Simulation summary

[DFT-HSE06] tetragonal Cs3PdF5 (#123): computed band gap Eg = 4.55 eV
[DFT-r2SCAN] monoclinic Sr2(CO3)F2 (#8) (remark: without LO-TO splitting): highest phonon wavenumber at q = 0 (without LO–TO splitting) = 1486 1/cm
[HSE06, on the structure from r2SCAN] CdCN2 (R-3m): HSE06 electronic dielectric constant = 3.99
[DD-r2SCANH with spin-orbit coupling] trigonal CdAs2O6 (#162): computed band gap Eg = 5.47 eV